Calculations on the (010) surface plane of CsLiCdO2 (P-1) (d_slab = 16.9 Å) with r2SCAN meta-GGA yield an electron affinity of 1.99 eV. With vdW-DF2, we obtain for a neutral Zn-on-Y antisite (site 3 of 3) in Y5IrZn4 (P4/mmm) (40-atom cell) a density of states within about 0.4 eV of the Fermi level of 0.785 states/eV per atom. With HSE06 hybrid DFT, we obtain for the Au_Ga defect in α-gallia (1/16 substitution) a substitution energy of 7.23 eV. With DFT (PBEsol), we obtain for the (110) surface plane of Ir2InGa (P4/mmm) (d_slab = 6.3 Å) a work function of 4.80 eV. With r2SCAN meta-GGA, we obtain for the V_O⁰ defect (next to 1 Mg, 2 Sn and 1 Zn) in Mg3ZnSn2O8 (Imm2) (28-atom host supercell) a mean outward shift of the defect site's first shell of neighbours of 0.027 Å and a largest shift of a host atom of 0.190 Å. Calculations on the V_H⁰ defect (site 1 of 3) in neptunium trihydride (P-3m1) (supercell of 48 atoms, under hydrogen-rich conditions) with DFT (PBEsol) (remark: doubtful: the cells may differ in a second way, such as a distortion that only some of them made, so their differences needn't come from the stated change) yield a defect formation energy of 0.36 eV. Calculations on the (110) surface plane of Ru4RhAl5 (P4/mmm) (d_slab = 8.4 Å) with DFT (PBEsol) yield a calculated band gap of 0.00 eV. With rSCAN, we obtain for CrFe4Rh (F-43m) a density of states within about 0.4 eV of the Fermi level of 0.951 states/eV per atom, a spin polarisation near the Fermi level of 37.52 % and a largest spin moment on one atom of 3.250 μB. With DFT (PBEsol), we obtain for the Cd_Ag defect in Sc5Co2Ag (Fmmm) (1/4 substitution) a substitution energy of 0.13 eV. Calculations on the Rh_Zr⁰ defect in MgZrRhNi (F-43m) (32-atom host supercell) with MS0 yield a density of states within about 0.4 eV of the Fermi level of 0.648 states/eV per atom. Calculations on the Bi_Ti⁰ defect (site 2 of 2) in Ti4GeC2Bi (P-6m2) (32-atom host supercell) with WC yield a density of states within about 0.4 eV of the Fermi level of 0.602 states/eV per atom. With HSE06 hybrid DFT, we obtain for InSnI3 (C2/m) a calculated smallest direct gap of 2.109 eV.